DFT results

Q: What does DFT (r2SCAN) give for a neutral S monovacancy (VS) in La3Sb2S (P-3m1, #164) (24-atom host supercell, chemical potentials taken from the elemental phases)?
A: The defect formation enthalpy ΔHf is 5.31 eV.

Task: estimate the hybrid DFT (HSE06) result for the (001) surface of Cu2Al (I41/amd) (22.2 Å film).
Answer: density of states N(E) averaged over approximately EF ± 0.2 eV 0.233 states/eV per atom

Q: What does DFT (PBEsol) give for a (1 0 0)-oriented barite-type potassium tetrafluoroborate surface (t_film = 8.6 Å)?
A: The calculated bandgap is 7.45 eV.

Q: What does r2SCAN+D3(BJ) give for an isolated sheet of BiSb2Te4 (R-3m, #166) (2L) (remark: doubtful: differences from other cells or methods may come from unequal k-meshes, smearings or other settings)?
A: The cleavage energy Ecl is 0.38 J m-2.

Task: estimate the WC result for Ca4Po3Te (Pm-3m, #221).
Answer: directional harmonic mean hole mass ⟨1/mh*⟩⁻¹ 0.238 m_0

Task: estimate the DFT (r2SCAN) result for a neutral N vacancy (site 4 of 4) in Zr8CN7 (P4/mmm) (32-atom cell).
Answer: density of states N(E) averaged over approximately EF ± 0.4 eV 0.314 states/eV per atom

Task: estimate the DFT (r2SCAN) result for In4Bi3SbS8 (R-3m, #166).
Answer: ρ 5.948 g/cm^3, nearest-neighbor distance averaged over all atoms 2.641 Å, a-axis length 7.490 Å, c 25.24 Å, mean interatomic distance between bismuth and its 2 nearest neighbouring atoms 2.758 Å and mean interatomic distance between antimony and its 2 nearest neighbouring atoms 2.717 Å

Q: What does DFT (r2SCAN) give for BaMnF6 (R-3m, #166)?
A: The maximum atom-resolved spin moment is 2.568 Bohr magnetons and the orbital magnetic moment of the most magnetic element is -0.018 Bohr magnetons.

Task: estimate the DFT (r2SCAN) result for NaRaIrH6 (F-43m, #216) (remark: doubtful).
Answer: directional harmonic mean hole mass ⟨1/mh*⟩⁻¹ 5.534 m_0

Q: What does DFT (r2SCAN) give for Sr3AlGaAs4 (Cm, #8)?
A: The volume per atom is 27.3 Å3/atom.

Q: What does HSE12s give for Ca2Zn3Ga4Sn (P-4m2)?
A: The density of states N(E) averaged over approximately EF ± 0.4 eV is 0.203 states/eV per atom.

Task: estimate the TASK result for Mg-site Bi (BiMg) (site 2 of 2) in MgS (magnesium sulfide) (Pmmn, #59) (1 out of 24).
Answer: total spin magnetic moment of the cell 1 Bohr magnetons

Task: estimate the hybrid DFT (HSE06) result for the (101) surface of V8Cr (I4/mmm) (5.6 Å film).
Answer: calculated bandgap 0.00 eV

Task: estimate the mBEEF result for a (1 1 0)-oriented RbAuC2 surface (P4/mmm, #123) (t_film = 6.3 Å).
Answer: E_vac − E_CBM 2.41 eV

Q: What does PET-OMat-S (machine-learned potential) give for neutral In on the Pd site (InPd) (next to 4 In and 8 Pd) in Pd5AuIn2 (I4/mmm, #139) (32-atom host supercell, chemical potentials taken from the elemental phases)?
A: The defect formation enthalpy ΔHf is -0.52 eV.

Task: estimate the rVV10 result for an isolated sheet of NbPtS2Se2 (Pm, #6) (3L) (remark: doubtful).
Answer: E_vac − EF 5.27 eV

Q: What does DFT (r2SCAN) give for the (110) surface of Y5Pd4Ga (P4/mmm) (4.9 Å film)?
A: The E_vac − EF is 3.04 eV.

Q: What does hybrid DFT (HSE06) give for the (001) surface of V6Mo2Mn (C2/m) (12.6 Å film)?
A: The calculated bandgap is 0.00 eV.

Task: estimate the OFR2 result for Sn2ZrTiS4Se4 (P-1, #2).
Answer: density of states N(E) averaged over approximately EF ± 0.4 eV 0.211 states/eV per atom

Task: estimate the PBEsol+DMFT result for Mn-site Mo (MoMn) in TaMnCo2 (Fm-3m, #225) (1 out of 8).
Answer: highest long-lived on-site d-electron moment in the paramagnetic (PM) phase 3.574 Bohr magnetons and largest instantaneous d-shell magnetic moment 3.730 Bohr magnetons

Task: estimate the DFT (r2SCAN) result for a (1 0 0)-oriented BaY2NiO5 surface (Immm, #71) (t_film = 7.5 Å) (remark: not the ground state; doubtful: two programs disagree under PBEsol).
Answer: total magnetic moment per atom 0.22 μ_B/atom

Task: estimate the DFT (r2SCAN) result for a neutral Ga vacancy (next to 3 As and 1 P) in Ga3Al4P6As (R3m) (56-atom cell, from the pure elements) (remark: doubtful).
Answer: defect formation enthalpy ΔHf 3.71 eV

Task: estimate the r2SCAN+D3(BJ) result for a (0 1 0)-oriented CsRbO2Cl surface (Cm, #8) (t_film = 7.3 Å) (remark: doubtful: the cells may differ in a second way, such as a distortion that only some of them made, so their differences needn't come from the stated change).
Answer: E_surf 0.23 J m-2

Task: estimate the hybrid DFT (HSE06) result for Sr-site Pb (PbSr) (10-fold site) in Sr4OCl6 (strontium oxychloride) (P63mc, #186) (1 out of 16).
Answer: a-axis length 9.525 Å, c 7.248 Å, mean distance between the dopant and the closest atom 2.208 Å and change in cell volume per atom 0.122 %